Simulation summary

Within r2SCAN+rVV10, the etch step (*Ge)2(*GeH)Ge(OH) + HBr(g) → (*Ge)2(*GeH)GeBr + H2O(g) (HBr replacing OH) on Ge(100)-(2×1), with one OH and one H on each dimer, and every OH on the same side of the row (at the Ge that starts bonded to O at 1.80, Ge at 2.44, Ge at 2.45 and Ge at 2.52 Å, whose 1.80 Å bond breaks, 1.28 nm² cell) (remark: the saddle covers only a later part of the step; so low a frequency is only rough) is found to have a lower bound on the transition state's imaginary frequency of 68 cm-1.